DFT results

compound  space group  case  theory  remark  formation enthalpy [eV]
hexagonal BN  P6̄m2  neutral Li interstitial (Liᵢ), B-rich case, periodic cell with 48 atoms  DFT (LDA)  doubtful: it includes the strain energy of another functional's geometry  1.67